Calculated properties

## Ta₆NbC₇ (Immm)
r²SCAN results
maximum first-shell bond length around tantalum: 2.237 Å

## Ta₂W₂Mo₃ (C2/m), (001) in-plane biaxial strain of -0.8%
r²SCAN results
maximum first-shell bond length around tantalum: 2.806 Å
relative change in the (001) interplanar spacing: 0.928 %

## Cs₂AgTaS₄ (Fddd)
GGA-PBEsol results
maximum first-shell bond length around tantalum: 2.289 Å

## TaNbN (Cm), (001) in-plane biaxial strain of +1.6%
GGA-PBEsol results
maximum first-shell bond length around tantalum: 2.159 Å
relative change in the (001) interplanar spacing: -1.380 %

## TaW (Cmmm), (100) in-plane biaxial strain of -2.4%
GGA-PBEsol results
maximum first-shell bond length around tantalum: 2.771 Å
relative change in the (100) interplanar spacing: 2.540 %

## NaTa₃O₈ (Pmmn)
GGA-PBEsol results
maximum first-shell bond length around tantalum: 2.027 Å

## Ta₂NbSi₆ (C222), at p = 7.5 GPa
GGA-PBE results
maximum first-shell bond length around tantalum: 2.800 Å
dilatation ΔV/V: -3.752 %

## TaNb3Si3Ge (Pm), +1.2% uniaxial strain along [001]
r²SCAN results
maximum first-shell bond length around tantalum: 2.795 Å
mean lateral strain ε_lat: -0.515 %